Crystal & Case & Theory & Remark & Result \\
\hline
C diffusion along the Σ19 (331)[1-10] symmetric tilt grain boundary in fcc Cu & - & DFT (PBEsol) & the same calculation in r2SCAN missed its lab check & energy of the substitutional C above the most stable state of C there 1.21 eV; energy of the interstitial C above the most stable state of C there 0.00 eV \\
interstitial F at the coincidence interface of RuAl(110) with O-terminated α-quartz SiO2(0001) & 1.26 nm² of interface per solute atom, surface cell ratio 10:6, relative rotation 0°, residual SiO2 strain 1.1% / -1% & DFT (r2SCAN) & not checked against measurements; an idealized interface, with no sites tried inside the SiO2; the partner has distorted; may not be fully relaxed; the host has moments that may be an artifact; the interface was relaxed in a higher electronic state & segregation energy from an interstitial site in bulk RuAl (negative if bound) (most stable site) -5.14 eV \\
amorphous In-Ga-Zn oxide (In:Ga:Zn = 1:1:2) & O atom (bonded to 2 In and 1 Ga; 3.49 Å from the defect) at an O vacancy (charge 0; the missing O was bonded to 1 In, 1 Ga and 2 Zn; nearest metals Ga at 1.6 Å, In at 1.6 Å, Zn at 2.7 Å, Zn at 2.9 Å and Ga at 3.1 Å) & LAK on r2SCAN geometries & such values missed their lab check; a learned potential made the glass; the sign means little, as η is near 1 & quadrupole coupling C_Q of ¹⁷O -3.84 MHz \\
bare wurtzite ZnO(10-10) & reaction BCl3 → BCl2* + Cl* (dissociative adsorption), cell area 1.34 nm² & rev-vdW-DF2//r2SCAN+rVV10 & not checked against measurements & adsorption energy before reaction (negative if bound) -2.31 eV; reaction energy (from the separated reactants to the product) -2.66 eV \\
zircon-type HfO4Si & P-La pair (P_Si–La_Hf), most favourable atomic arrangement for each defect charge & DFT (r2SCAN) & not checked against measurements & lowest principal value of the elastic dipole (positive if it expands the crystal) (charge 0) 19.6 eV; middle principal value of the elastic dipole (positive if it expands the crystal) (charge 0) 24.4 eV; highest principal value of the elastic dipole (positive if it expands the crystal) (charge 0) 24.7 eV \\
aqueous InCl2(H2O)-OIn(OH)2(H2O) + H2O2 reaction (In–O cleaved, etchant O–O bond preserved, In2O3 cluster model) & 1 M etchant, 3 more waters treated explicitly, bond from the metal to the incoming group forms first & PBE0-D3(BJ)/SMD//B3LYP-D4 & this method missed its lab check; the change with temperature is unreliable; the metal has fewer neighbors than in many solids, so may react far more easily than its film; the metal may hold too few waters; ωB97M-V's barriers on metals are below measured ones; forms with a further bridge, which can be much lower, were left out & log10 of the Eyring rate per bond in s⁻¹ (80 °C, 1 mol/L of etchant) 7.9 \\
Ge–N bond scission in GeF3-NH2 (oxidized Ge nitride surface cluster) by aqueous H2O2 with retention of the O–O bond & 3 additional explicit H₂O, etchant at 1 mol L⁻¹, associative reaction path & PBE0-D3(BJ)/SMD//B3LYP-D4 & this method missed its lab check; no saddle was found, so a constrained structure stands in for it & Gibbs energy of the first transition state relative to the separated reactants (Ge-O forms, 25 °C) 30.3 kJ/mol \\
adsorbate-free MgO(100) & recoil ejection of Mg from the surface, one run with a 18.21 eV kick on the Mg atom 0.04 Å under the highest atom, 5-fold Mg-O bonded to the surface, 50° from the outward normal at a random open azimuth, 1.41 nm² surface cell at 0 K & r2SCAN molecular dynamics & - & rise of the Mg (at 60.93 fs) 3.53 Å; rise of the Mg (at 80.39 fs) 4.03 Å; rise of the Mg (at 106.52 fs) 4.51 Å \\